With HSE06+SOC, we obtain for valence-band holes in BCuHg2Se4 in I-4 a Seebeck coefficient at 900 K (doping 1e+18 per cm³) of 75 μV/K, a Seebeck coefficient at 900 K (doping 1e+19 per cm³) of 482 μV/K, a Seebeck coefficient at 900 K (doping 1e+20 per cm³) of 308 μV/K and a Seebeck coefficient at 900 K (doping 1e+21 per cm³) of 154 μV/K. With HSE06+SOC, we obtain for valence-band holes in BiF5N2 in Immm (remark: The holes are so heavy that they may hop rather than move in bands, which the calculation assumes) a Seebeck coefficient at 900 K (doping 1e+18 per cm³) of 898 μV/K, a Seebeck coefficient at 900 K (doping 1e+19 per cm³) of 699 μV/K, a Seebeck coefficient at 900 K (doping 1e+20 per cm³) of 501 μV/K and a Seebeck coefficient at 900 K (doping 1e+21 per cm³) of 301 μV/K. Calculations on holes in AuAsSe in Pca21 with r2SCAN+SOC (remark: The undoped crystal's own electrons and holes change the coefficient by 10 μV/K or more up to 10¹⁹ per cm³ at 600 K and up to 10¹⁹ at 900 K, and the second set's often at heavier doping and lower temperature too. Those values, of which some even have their sign reversed, hang on the gap, and on giving electrons and holes the same relaxation time. r2SCAN usually makes a gap too narrow. HSE06 gives these bands a gap of 0.71 eV) yield a Seebeck coefficient at 900 K (doping 1e+18 per cm³) of -9 μV/K. Calculations on electron transport in O15Pb5TiZr4 in Cm with HSE06+SOC yield a Seebeck coefficient at 900 K (doping 1e+18 per cm³) of -626 μV/K, a Seebeck coefficient at 900 K (doping 1e+19 per cm³) of -428 μV/K, a Seebeck coefficient at 900 K (doping 1e+20 per cm³) of -235 μV/K and a Seebeck coefficient at 900 K (doping 1e+21 per cm³) of -81 μV/K. With HSE06+SOC, we obtain for electrons in CaScAlSiO6 in C2 a Seebeck coefficient at 900 K (doping 1e+18 per cm³) of -810 μV/K, a Seebeck coefficient at 900 K (doping 1e+19 per cm³) of -611 μV/K, a Seebeck coefficient at 900 K (doping 1e+20 per cm³) of -413 μV/K and a Seebeck coefficient at 900 K (doping 1e+21 per cm³) of -213 μV/K. Calculations on valence-band holes in tetragonal OPd with HSE06+SOC yield a Seebeck coefficient at 900 K (doping 1e+18 per cm³) of 345 μV/K, a Seebeck coefficient at 900 K (doping 1e+19 per cm³) of 496 μV/K, a Seebeck coefficient at 900 K (doping 1e+20 per cm³) of 317 μV/K and a Seebeck coefficient at 900 K (doping 1e+21 per cm³) of 160 μV/K. With HSE06+SOC, we obtain for electron transport in CdS in P6_3mc a Seebeck coefficient at 900 K (doping 1e+20 per cm³) of -80 μV/K. Calculations on valence-band holes in MgS in P6_3mc with r2SCAN+SOC yield a Seebeck coefficient at 900 K (doping 1e+18 per cm³) of 841 μV/K, a Seebeck coefficient at 900 K (doping 1e+19 per cm³) of 642 μV/K, a Seebeck coefficient at 900 K (doping 1e+20 per cm³) of 445 μV/K and a Seebeck coefficient at 900 K (doping 1e+21 per cm³) of 255 μV/K. Calculations on holes in Bi3AsSe3 in P21/m with HSE06+SOC yield a Seebeck coefficient at 900 K (doping 1e+18 per cm³) of -41 μV/K and a Seebeck coefficient at 900 K (doping 1e+19 per cm³) of -12 μV/K. Calculations on valence-band holes in BaSi2Sr3 in Pmc2_1 with r2SCAN+SOC (remark: The undoped crystal's own electrons and holes change the coefficient by 10 μV/K or more up to 10¹⁹ per cm³ at 600 K and up to 10²⁰ at 900 K, and the second set's often at heavier doping and lower temperature too. Those values, of which some even have their sign reversed, hang on the gap, and on giving electrons and holes the same relaxation time. r2SCAN usually makes a gap too narrow. HSE06 gives these bands a gap of 0.56 eV) yield a Seebeck coefficient at 900 K (doping 1e+19 per cm³) of 65 μV/K. Calculations on valence-band holes in Ba2LiSi3 in Fddd with HSE06+SOC yield a Seebeck coefficient at 900 K (doping 1e+18 per cm³) of -53 μV/K and a Seebeck coefficient at 900 K (doping 1e+19 per cm³) of -30 μV/K. With HSE06+SOC, we obtain for valence-band holes in BaOSrTe in P4/nmm a Seebeck coefficient at 900 K (doping 1e+18 per cm³) of 716 μV/K, a Seebeck coefficient at 900 K (doping 1e+19 per cm³) of 517 μV/K, a Seebeck coefficient at 900 K (doping 1e+20 per cm³) of 322 μV/K and a Seebeck coefficient at 900 K (doping 1e+21 per cm³) of 147 μV/K. Calculations on holes in Ba5In4Te4S7 in Imm2 with HSE06+SOC yield a Seebeck coefficient at 900 K (doping 1e+18 per cm³) of 574 μV/K, a Seebeck coefficient at 900 K (doping 1e+19 per cm³) of 376 μV/K, a Seebeck coefficient at 900 K (doping 1e+20 per cm³) of 183 μV/K and a Seebeck coefficient at 900 K (doping 1e+21 per cm³) of 53 μV/K. With r2SCAN+SOC, we obtain for valence-band holes in 6-MnP4 in P-1 (remark: The undoped crystal's own electrons and holes change the coefficient by 10 μV/K or more up to 10¹⁸ per cm³ at 600 K and up to 10¹⁹ at 900 K, and the second set's often at heavier doping and lower temperature too. Those values hang on the gap, and on giving electrons and holes the same relaxation time. r2SCAN usually makes a gap too narrow) a Seebeck coefficient at 900 K (doping 1e+18 per cm³) of 114 μV/K. With HSE06+SOC, we obtain for valence-band holes in Cs2Pt3Se4 in Fmmm a Seebeck coefficient at 900 K (doping 1e+18 per cm³) of 684 μV/K, a Seebeck coefficient at 900 K (doping 1e+19 per cm³) of 486 μV/K, a Seebeck coefficient at 900 K (doping 1e+20 per cm³) of 294 μV/K and a Seebeck coefficient at 900 K (doping 1e+21 per cm³) of 133 μV/K. Calculations on valence-band holes in B6Ba7O18Pd in R-3 with HSE06+SOC (remark: The holes are so heavy that they may hop rather than move in bands, which the calculation assumes) yield a Seebeck coefficient at 900 K (doping 1e+18 per cm³) of 820 μV/K, a Seebeck coefficient at 900 K (doping 1e+19 per cm³) of 621 μV/K, a Seebeck coefficient at 900 K (doping 1e+20 per cm³) of 423 μV/K and a Seebeck coefficient at 900 K (doping 1e+21 per cm³) of 223 μV/K.